First-principles data

Crystal	Space group	Case	Functional	Remark	Result
SiH4 adsorbed on Ru(0001) already carrying 11.8 O adatoms per square nanometre	-	slab area 1.02 × 10⁻¹⁴ cm² per cell	r2SCAN+rVV10//rev-vdW-DF2	the same calculation in rev-vdW-DF2 missed its lab check on clean surfaces; it may split as it lands	energy of adsorption (negative = exothermic) -0.27 eV
In-Ga-Zn oxide (amorphous, 2:1:1 metal atomic ratio)	-	Zn atom (with a share of the trapped electrons; neighbours O at 1.88, 2.04 and 2.25 Å; nearest metal In at 2.86 Å; 1.59 Å from the defect) at an O vacancy (charge 0; the missing O was bonded to 2 In and 2 Zn; nearest metals Zn at 1.6 Å, In at 1.9 Å, In at 2.2 Å, Zn at 2.4 Å and In at 3.5 Å)	HSE06 on r2SCAN geometries	such values missed their lab check; a learned potential made the glass; the sign means little, as η is near 1	C_Q(⁶⁷Zn) 24.8 MHz; ηQ 0.96
O-site N dopant in amorphous InGaZnO (In/Ga/Zn = 3/1/1)	-	at the oxygen site bound to gallium at 1.85 and 1.95 Å and to indium at 2.16 Å before defect formation	DD-PBE0	a learned potential made the glass; not checked against measurements, and a related check on crystals missed; one site in one model	ΔE for filling V_O with ½N2 (q = 0 → -1, EF = E_CBM, negative if favorable) 0.62 eV; ΔE for filling V_O with ½N2 (q = +2 → -1, EF = E_CBM, negative if favorable) 2.38 eV
EtOH adsorbed on bare rutile SnO2(110)	-	molecular adsorption, coverage 0.78 nm⁻²	ωB97M-V//r2SCAN+rVV10	depends on the slab's thickness	adsorption energy, defined as E(adsorbate/surface) − E(surface) − E(free adsorbate) -2.06 eV
ferroelectric orthorhombic zirconia	-	Si_i	r²SCAN	-	nearest-neighbor Si-O distance (charge state +4) 1.75 angstrom; nearest-neighbor Si-O distance (charge state +2) 1.72 angstrom; nearest-neighbor Si-O distance (charge state 0) 1.71 angstrom
AlMe3 adsorbed on bare tetragonal SrTiO3(001), TiO2-ended	-	coverage 0.83 per nm², intact	r2SCAN+rVV10	not checked against measurements; the real surface's reconstruction is left out; at best metastable, as a reacted form is lower in r2SCAN+rVV10	adsorption energy referenced to half a gas-phase Al2Me6 dimer -1.90 eV
3-layer WS2 with AbA CaC AcA stacking	-	site order: bottom to top, uppercase = anion	LDA	not checked against measurements	interplanar spacing across the van der Waals gap between layers 1 and 2 from the bottom 2.941 angstrom; interplanar spacing across the van der Waals gap between layers 2 and 3 from the bottom 2.946 angstrom
a single Ru adatom on hydroxylated α-Al2O3(0001), with 15.3 bridging OH per nm²	-	unreacted with the surface	PBEsol	the same calculation in r2SCAN+rVV10 missed its lab check; rests on an intact structure that is metastable against reacting with the surface	−E_ads, relative to the free atom (positive for stable adsorption) 0.92 eV
GaPt3	I4/mcm	crystal structure from r2SCAN	r2SCAN + Boltzmann transport with a constant mean free path	this method missed its lab check; the lattice has imaginary phonons at 295 K in one or more functionals; the mean Hall coefficient's sign depends on the scattering that is assumed	ordinary low-field Hall coefficient RH for B ∥ a at 295 K (negative for electrons) -1.01 ×10⁻¹⁰ m³/C; low-field ordinary Hall coeff. (295 K, B ∥ c, n-type negative) -0.131 ×10⁻¹⁰ m³/C; direction-averaged initial slope dρ_H/dB of the ordinary Hall resistivity at 295 K (negative if electron-like) -0.714 ×10⁻¹⁰ m³/C
C2HF3O2 in aqueous solution	-	singlet, protonated at carboxyl O; ligand, in any protonation state: trifluoroacetate	ωB97M-V/SMD//B3LYP-D4 with no outer waters	-	q_IAO(most negative donor atom) -0.54 e; partial charge on the most positive H atom from intrinsic atomic orbital analysis 0.449 e
InAs (F-43m) at a substitutional Se doping level of 2.8×10²⁰ cm⁻³ (As-site dopant fraction x = 1.56%)	-	non-SOC calculation, ordered array of charge-neutral dopants, undoped r2SCAN+rVV10 cell parameters	r²SCAN	the same calculation in HSE06 missed its lab check	ΔEBM (pristine host, rigid-band model, equal electron density) 1.291 eV; optical effective mass m*_opt from rigidly filling the undoped host's conduction band with as many electrons 0.233 m_0; unscreened plasma energy Ep for an equal density of conduction electrons in the frozen band structure of the undoped crystal 1.28 eV
t-phase Hf0.5Zr0.5O2 (space group P42/nmc) with 6.25 cation% Ti	-	polar-phase (111) in-plane lattice, ε∥ = +3%, this phase in its lowest-energy epitaxial orientation, single quasirandom Hf15Zr15Ti2O64 supercell	HSE06 on r2SCAN+rVV10 geometries	the same calculation in r2SCAN+rVV10 missed its lab check; the tetragonal cell is distorted, and is tetragonal only on average	total energy difference with respect to the Pca2_1 ferroelectric film -2.8 meV per formula unit
Si-O bond breaking by H2O2(aq), without O-O scission, in SiO2 modeled as a Si(OSiH3)3-OH cluster	-	3 added explicit waters, c(etchant) = 1 mol/L, along the associative path	ωB97M-V/SMD//B3LYP-D4	this method missed its lab check	gas-phase electronic component of the free-energy barrier at 25 °C 5.6 kJ/mol; ΔΔG‡_solv (continuum model, 25 °C) 20.4 kJ/mol; zero-point component ΔE_ZPE of the Gibbs activation energy at 25 °C 0.7 kJ/mol; ΔH‡_thermal (25 °C, excl. ZPE) -5.4 kJ/mol; contribution of the entropy of activation to ΔG‡ at 25 °C (−TΔS‡) 66.6 kJ/mol
(0001) facet of LaF3	-	reaction La* + 3 F* + 3 HCl(g) → La vacancy + LaCl3(g) + 3 HF(g) at a top La atom (originally bonded to 9 F), periodic surface cell, 1.33 nm² in area	rev-vdW-DF2//r2SCAN+rVV10	r2SCAN+rVV10 missed its lab check on which materials etch	overall energy of reaction per atom etched 5.66 eV
In-Ga-Zn oxide (amorphous, 4:1:1 metal atomic ratio)	-	Zn atom (with a share of the trapped electrons; neighbours O at 1.88 and 1.94 Å; nearest metal In at 2.60 Å; 4.47 Å from the defect) at interstitial H (charge -1; as a hydroxyl; nearest metals Zn at 2.5 Å, In at 2.8 Å, In at 2.8 Å, Ga at 3.0 Å and Ga at 3.1 Å)	HSE06 ΔSCF on r2SCAN geometries	not checked against measurements; a learned potential made the glass; it may ionize in a larger cell; metals trap two of the electrons, and in HSE06 such forms are almost never as stable as charge +1; without the cell's charged background, about 0.2 eV higher per unit of positive charge	Zn 2p binding energy relative to the average for zinc in the defect-free film -0.11 eV
WSi2 (tungsten disilicide)	I4/mmm	freestanding 1.78 nm (101) film, 18 atomic layers, Si termination top and bottom, bulk-truncated d12(Si–W) = 0.99 Å	RPBE on rescaled r2SCAN geometries	this method missed its lab check on elements' work functions	electron work function 4.95 eV